Simulation summary

1. Ag3Cd (space group Pm-3m, #221): DFT-PBEsol density of states within about 0.2 eV of the Fermi energy 0.266 states/eV per atom, average Fermi velocity 12.79 10⁵ m/s
2. InCuSn (space group F-43m, #216): OFR2 density of states within about 0.2 eV of the Fermi energy 0.358 states/eV per atom, average Fermi velocity 11.26 10⁵ m/s
3. ScZrTe (space group P4/nmm, #129): DFT-PBEsol density of states within about 0.2 eV of the Fermi energy 0.670 states/eV per atom, elastic stiffness constant C11 105.7 GPa, elastic stiffness constant C12 111.5 GPa, elastic stiffness constant C13 63.59 GPa, elastic stiffness constant C33 168.5 GPa, elastic stiffness constant C44 30.94 GPa
4. TaRh3 (space group P63/mmc): DFT-r2SCAN density of states within about 0.2 eV of the Fermi energy 0.631 states/eV per atom
5. Ga5N4Sb (space group Cm): DFT-HSE06 (remark: doubtful) density of states within about 0.2 eV of the Fermi energy 0.080 states/eV per atom
6. ZrCuGe2 (space group P4/nmm, #129): DFT-HSE06 density of states within about 0.2 eV of the Fermi energy 0.339 states/eV per atom
7. BaSr3Pd (space group Pm-3m, #221): LAK density of states within about 0.2 eV of the Fermi energy 0.753 states/eV per atom
8. HfZn (space group P4/mmm, #123), on the lattice of TiZn: DFT-r2SCAN density of states within about 0.2 eV of the Fermi energy 0.624 states/eV per atom, average Fermi velocity 5.382 10⁵ m/s, intraband plasma frequency ωp (isotropic average) 6.168 eV, in-plane Drude plasma frequency 6.646 eV, ħω_p,c 5.079 eV, ⟨ρλ⟩ (orientational average) 8.237 10⁻¹⁶ Ω m²